| formula | symmetry | case | functional | work function [eV] |
|---|---|---|---|---|
| MoW₂TaN₄ | P6̄m2, no. 187 | (112̄0)-oriented surface, thickness t = 7.1 Å | r2SCAN+SOC | 4.30 |